DFT results

At the r2SCAN+D3(BJ)-ATM+SOC level, the Au-Cu-In-Sn compound AuCuInSn [P3m1, no. 156] (remark: doubtful: it includes the strain energy of another functional's geometry) shows a formation energy referenced to the P-3m1 phases of AuCuSn2 and AuCuIn2 of -17.10 meV per atom.